DFT results

DFT-LDA gives Sn substituting for In in TiIrRhIn (I-4m2) (1 in 8) (remark: doubtful: it includes the strain energy of another functional's geometry) a ΔE_sub of -0.24 eV. HSE12 predicts that Al5PAsSb3 (Imm2) has a computed band gap of 1.78 eV. DFT (PBEsol) gives the (1 0 0) surface plane of tetragonal GaAg2BS4 (I-4, No. 82) (film thickness 5.5 Å) a γ_surf of 0.52 J/m^2. r2SCAN meta-GGA gives the neutral Va_As defect (next to 4 Al) in rhombohedral Al5InN4As2 (R3, No. 146) (48-atom supercell) an average nearest-neighbor outward relaxation at the defect site of -0.010 Å and a largest host-atom relaxation distance of 0.963 Å.